Calculated properties

Within TM, CsBC in P6<sub>3</sub>/mmc (remark: doubtful) is found to have a refractive index at 589 nm of 2.975 and a refractive index at 193 nm of 2.324.

Within GGA-PBEsol, B<sub>5</sub>N<sub>3</sub>As<sub>2</sub> in Imm2 (remark: doubtful) is found to have a refractive index at 589 nm of 2.865.

Within GGA-PBEsol, Cs<sub>2</sub>TiTeO<sub>6</sub> in Fm-3m (remark: doubtful: two programs disagree under PBEsol) is found to have a refractive index at 589 nm of 3.047, a refractive index at 193 nm of 2.371 and a k (193 nm) of 1.120.

B<sub>5</sub>N<sub>3</sub>Sb<sub>2</sub> in Imm2 was studied in mBEEF (remark: doubtful), where its refractive index at 589 nm equals 1.217.